{"formula": "calcium lead tungsten oxide (Ca2PbWO6)", "sg": "#12", "xc": "r2SCAN+rVV10", "remark": "doubtful: the cell and its end members may not have kept one structure", "energy of mixing ΔE_mix (reference states: Ca3WO6 and Pb3WO6, both in space group C2/m) [meV per atom]": 65.72}